crystal & symmetry & system & method & remark & result \\
\hline
β-phase Si₃N₄ (0001) surface with areal densities of 6.0 NH₂/nm² and 6.0 NH/nm² & - & band of the free N-H stretch of hydrogen-bonded NH2 bonded to Hf and Si (one mode per cell) at the reacting site after the step N-HfCl3* + NH3 → N-HfCl2(NH2)* + HCl (earlier: HfCl4 binds at N-H and loses Cl as HCl), slab model with a cell area of 1.5 nm² & PBEsol & the product may have lower forms & avg. bond length (stretching bonds) 1.031 angstrom \\
a-InGaZnO (In:Ga:Zn = 5:1:6) & - & O atom (neighbours Zn at 1.95 Å (which has 3 O), Zn at 2.15 Å (4 O), In at 2.18 Å (6 O), Zn at 2.20 Å (4 O); 2.6 Å from the defect) at an O vacancy holding one H (charge 0; as H on metal; the missing O was bonded to 2 In and 2 Zn; nearest metals Zn at 1.9 Å, Zn at 2.1 Å, In at 2.1 Å, In at 2.3 Å and In at 3.7 Å) & r²SCAN & a learned potential made the glass; this form is never the stable one in HSE06 & s-projected atomic spin population (PAW sphere) 0.003 electrons; l = 1 projected spin population in the atom's PAW augmentation sphere 0.074 electrons \\
2H-MoS₂ & P6₃/mmc & Ta_{Mo}–O_{S}, 2H polytype, at the measured lattice, charge -1, Cs symmetry, local vibrational mode: the highest of 3 & RPBE & - & harmonic frequency ω 529 cm⁻¹ \\
gaseous ZrCl3(NSi2H6) & - & name: trichloro(disilylamido)zirconium & B2GP-PLYP-D3(BJ)//ωB97X-D3(BJ) & not checked against measurements & vertical ionization energy 10.33 eV; adiabatic ionization potential 9.57 eV; EA_vert 0.57 eV; AEA 1.26 eV; E(neutral) − E(anion) at the anion's equilibrium geometry 1.94 eV \\
BP & F-43m & coherent twin boundary on (111), a rotation twin, repeated every 34 Å & TASK on r2SCAN geometries & not checked against measurements; a shift away from the gap comes only from the repetition & computed band-gap shrinkage -0.036 eV; VBM shift relative to the perfect crystal 0.026 eV; ΔEc relative to the perfect crystal (positive = higher in energy) 0.063 eV \\
Ru(dmbd)(CO)3 adsorbed on Al-terminated RuAl(100) & - & dmbd: 2,3-dimethylbutadiene & rev-vdW-DF2 & - & change in zero-point energy upon adsorption -0.02 eV; net adsorbate charge (Bader partitioning of the electron density) -2.03 e; Δφ on adsorption at 1.61 nm² per adsorbate -0.06 eV; wavenumber of the stiffest harmonic adsorbate mode 3108 cm⁻¹ \\
rearranged, initially bare monoclinic HfO₂(001) surface at an adsorbed HBr coverage of 11.4 nm⁻² & - & in-plane supercell area: 1.05 nm2 & r2SCAN+rVV10 & a rebuilt layer, which a real surface needn't reach; from a provisional projection & mean Br-Hf ICOHP for added bromine bonded to 1 Hf -4.39 eV; ICOBI-derived mean bond order of Br–Hf bonds formed by added Br having 1 Hf in the first coordination shell 0.87 \\
Si(110), with one H on each top Si atom & - & etch step (*Si)(*SiH)2Si(OH) + H2O(g) → (*SiH)2Si(OH)2 + *SiH (H2O breaking the Si-Si back bond), 1.25 nm² cell & HSE06-D3(BJ)//r2SCAN+rVV10 with a CCSD(T) cluster correction & r2SCAN+rVV10 missed its lab check on barriers & energy barrier from the adsorbed reactants to the transition state 1.59 eV; TS energy relative to isolated reactants 1.26 eV; Ea,rev 1.72 eV \\
antiparallel bilayer of CdBr2 on InSe midway between AbbA BaC and AbbA CbA stacking & - & stacking notation starts at the bottom, capitals mark anions, common in-plane lattice imposed on the layers & rev-vdW-DF2 in Quantum ESPRESSO on VASP's geometries & not checked against measurements; sensitive to the choice of valence shells & energy with respect to the AbbA BaC stacking configuration 12.74 meV per unit cell \\
Si-O bond breaking by HF(aq) plus H₃O⁺(aq) in SiO₂ modeled as a SiF₃-OSi(OH)F₂ cluster & - & extra explicit H2O: 3, etchant: 1 mol/L, preassociated, mechanism: associative & ωB97M-V/C-PCM//B3LYP-D4 & this method missed its lab check & ΔG of the reactant complex vs. separated reactants (25 °C) 39.8 kJ/mol; Gibbs free energy of the first transition state (Si-F bond formation) relative to the separated reactants at 25 °C 57.7 kJ/mol; free-energy difference at 25 °C (first intermediate, an adduct, minus separated reactants) 42.9 kJ/mol; Gibbs free energy of TS2 (Si–O bond formation) relative to the separated reactants at 25 °C 54.7 kJ/mol; Gibbs free energy of the second intermediate (adduct) relative to the separated reactants at 25 °C 49.3 kJ/mol; Gibbs energy ΔG at 25 °C of the third intermediate (an adduct) referenced to infinitely separated reactants 46.8 kJ/mol \\
monoclinic Ga₂O₃ & - & Oᵢ–Al_{Ga}, charge -1, spin 1/2, on the Ga site with 6 O at a mean 2.00 Å, about C1 symmetry, nucleus: Ga with 5 O at 1.87 to 2.00 Å, 2.0 Å from the atom with the most spin & DD-PBE0 on HSE06 geometries & this charge is never the stable one; the isotropic part lacks core polarization & Fermi contact term for ⁶⁹Ga -80.5 MHz; dipolar hyperfine coupling T(⁶⁹Ga) (A∥ = A_iso + 2T) -1.45 MHz \\
gas-phase dissociative electron attachment e⁻ + FeCp2 → FeCp⁻ + Cp & - & - & ωB97M-V//ωB97X-D3(BJ) & not checked against measurements & Eth (thermochemical, 0 K) 3.39 eV \\